Computed values

| crystal | theory | remark | Gibbs adsorption energy within the harmonic approximation at 200 °C and 10 Pa [eV] | Gibbs adsorption energy within the harmonic approximation at 300 °C and 10 Pa [eV] | Gibbs adsorption energy within the harmonic approximation at 400 °C and 10 Pa [eV] |
|---|---|---|---|---|---|
| CH3NCH2 adsorbed on Al-terminated NiAl(100) | r2SCAN+rVV10//rev-vdW-DF2 | the same calculation in rev-vdW-DF2 missed its lab check on binding energies | -1.54 | -1.26 | -0.99 |
| AlF(CH3CH(CH2)CH3)2(ads) on Al-terminated ZrAl3(110) in the D0₂₃ structure | r2SCAN+rVV10//rev-vdW-DF2 | the same calculation in rev-vdW-DF2 missed its lab check on binding energies; some starts fell apart, so it may be short-lived | -0.51 | -0.21 | 0.09 |